[r²SCAN with HSE06 band edges] ordered Mg0.25Zn0.75Se (P-43m), I substituting for Se (I_Se), ordered alloy, under the most favorable growth conditions for the defect, Δμ_I = -1.22 eV and Δμ_Se = -1.7 eV relative to the elemental phases (remark: not converged with the cell's size; not checked against measurements): formation energy with Fermi level at valence band top (charge +1) = -1.06 eV, formation energy with Fermi level in mid gap = 0.26 eV
[r²SCAN+rVV10] zinc-blende InSb, Ni interstitial defect (Ni_i): Bader charge of the Ni atom (defect charge +1) = -0.01 e, Bader charge of the Ni atom (defect charge 0) = -0.14 e
[optB88-vdW//rev-vdW-DF2] reaction Sc(Me-amd)Cp2* + H* → Sc(Me-amd)(Cp)* + CpH* on Sc/Si-terminated ScSi(010) (axes c < a < b), Me-amd: N,N'-dimethylacetamidinate (remark: this method puts whole depositions too far uphill; an adsorbate's ring lies on the surface, and has nearly left its metal): reaction energy (each species adsorbed separately) = 0.36 eV
[harmonic transition-state theory on r²SCAN+rVV10//rev-vdW-DF2] RuCl4* dissociation to RuCl3* + Cl* on the (100) face of Al-terminated RuAl carrying 6.5 CH3 per nm², cell cross-section 1.07 nm^2 (remark: the same calculation in rev-vdW-DF2 missed its lab check on clean surfaces' barriers; the layer rearranges into a higher form than its reference, and a lower one may exist; may be too fast, as any rise to the separated fragments isn't counted; may be bound too weakly, as this method favours another spin): log10 of the forward rate constant in s⁻¹ (200 °C) = 10.3, log10 of the forward rate constant in s⁻¹ (300 °C) = 10.8, log10 of the forward rate constant in s⁻¹ (400 °C) = 11.1, log10 of the reaction probability per collision from the gas (300 °C, if the layer doesn't block it) = 0.0
[DD-r²SCAN] rhombohedral LaAlO3 (R-3c), N on O's site, net spin 2 μB at charge +1 and 1 μB at charge 0 (remark: one charge is never the lowest (negative U); the spin is unsure; such values missed their lab check): relaxation energy (charge +1, from the geometry of charge 0) = 1.03 eV, Huang Rhys factor (charge +1, from the geometry of charge 0) = 28, effective phonon energy (charge +1, along the +1/0 configuration coordinate) = 30 meV, relaxation energy (charge 0, from the geometry of charge +1) = 1.13 eV, Huang Rhys factor (charge 0, from the geometry of charge +1) = 29, effective phonon energy (charge 0, along the +1/0 configuration coordinate) = 32 meV
[r2SCAN meta-GGA] an O vacancy with added N near the interface of amorphous Al2O3 on amorphous InGaZnO4, 1.5 Å into the amorphous InGaZnO4 from interface 1 (remark: one site in one model; a nearby site is lower; a lower state of another sort isn't counted; a lower structure may be missing; the defect moves or rebonds away from this site; not checked against measurements): binding energy (positive if bound) relative to a free N atom (Fermi level at mid-gap of amorphous InGaZnO4) = 3.17 eV
[RPBE//rev-vdW-DF2] the reaction Ni(iPr-dad)2(g) + 1/2 Si2Cl6(g) + 3/2 H2(g) → NiSi(s) + 2 CH3C(CH2)NH2(g) + 2 CH2CNH(g) + 3 C2H4(g) + 3 HCl(g), iPr-dad: 1,4-diisopropyl-1,4-diazabutadiene (remark: this method missed its lab check, putting depositions too far uphill): electronic reaction energy = 4.99 eV, reaction free energy with each gas at 1 bar (200 °C) = -1.49 eV, reaction free energy with each gas at 1 bar (300 °C) = -2.72 eV, reaction free energy with each gas at 1 bar (400 °C) = -3.94 eV
[r2SCAN meta-GGA] non-crystalline In–Ga–Zn oxide with [In]:[Ga]:[Zn] = 2:1:2, O atom (bonded to 1 In and 3 Zn; 3.05 Å from the defect) at an O vacancy holding one H (charge +1; as H on metal; the missing O was bonded to 2 Ga and 1 Zn; nearest metals Ga at 1.7 Å, Zn at 2.1 Å, Ga at 2.8 Å, Zn at 2.9 Å and In at 3.4 Å) (remark: such values missed their lab check; a learned potential made the glass; includes a lasting rearrangement of the glass): quadrupole coupling C_Q of ¹⁷O = 1.61 MHz, field-gradient asymmetry η = 0.83
[HSE06 hybrid DFT] single Cl-for-O substitution in a low-density model of amorphous InGaZnO4 at 5.53 g/cm³ (remark: a learned potential made the glass; not checked against measurements; the sites that gave a value needn't be typical; some of the neutral vacancies are shallow in r2SCAN, and may ionise in a larger cell): standard deviation over sites of the Fermi level, counted upwards from the conduction band minimum, at which the ion takes two electrons and parts into a neutral O vacancy and a distant ion (charge +1) = 0.16 eV
[optB88-vdW//rev-vdW-DF2] CH3OH* dissociation into CH3O* + H* on the Rh(111) surface at an acac coverage of 1.9 nm⁻², 1.57 nm² cell, acac: acetylacetonate (remark: the same calculation in rev-vdW-DF2 missed its lab check on clean surfaces' barriers; the barrier may be too high, as the path starts above the reactants' lowest state; the clean surface's cell may differ in width): energy of the transition state less that on the clean surface, both relative to the gas = -0.04 eV
[DD-PBE0 on HSE06 geometries] ordered Hf0.5Zr0.5O2 (Pc), Ti substituting for Hf next to La substituting for Zr (Ti_Hf–La_Zr), polar orthorhombic phase, alternating Hf/Zr (001) layers, charge state 0, S = 1/2, approximately C1 symmetry (remark: a lower, rearranged state exists): net spin on all the Hf atoms = 0.00 electrons, net spin on all the La atoms = 0.02 electrons, net spin on all the O atoms = 1.03 electrons, net spin on all the Ti atoms = -0.02 electrons, net spin on all the Zr atoms = -0.02 electrons
[HSE06 hybrid DFT] a Ga dangling bond (backed by three N) with added S near the interface of Si3N4 on the polar faces of GaN, 0.6 Å into the GaN from interface 1, the Ga face, (0001), of GaN against Si3N4 (remark: one site in one model; the passivant also bonds to other atoms): net spin moment (charge state +3) = 0.00 μB, length of the S atom's shortest bond, to N (charge state +3) = 1.625 Å, intrinsic atomic orbital (IAO) charge of the S atom (charge state +3) = 0.79 e